According to r²SCAN+rVV10, In2Ga3AlSb2As4 (Cm) (remark: doubtful: it includes the strain energy of another functional's geometry) has an In2Ga3AlAs6–In2Ga3AlSb6 mixing energy (Cm endmembers as reference) of 15.65 meV/atom. At the r²SCAN+D4 level, In2Ga3AlSb5As (Cm) (remark: doubtful: it includes the strain energy of another functional's geometry) shows an In2Ga3AlAs6–In2Ga3AlSb6 mixing energy (Cm endmembers as reference) of 17.10 meV/atom.